ZnSrPF [P4/nmm, tetragonal]
functional: r2SCAN
lattice contribution to the thermal conductivity at 300 K, maximized over direction (Boltzmann equation, r2SCAN functional): 6.76 W m-1 K-1

Zn3Rb2SiAs4 [C222, orthorhombic]
functional: r2SCAN+rVV10
lattice contribution to the thermal conductivity at 300 K, maximized over direction (Boltzmann equation, r2SCAN functional): 2.08 W m-1 K-1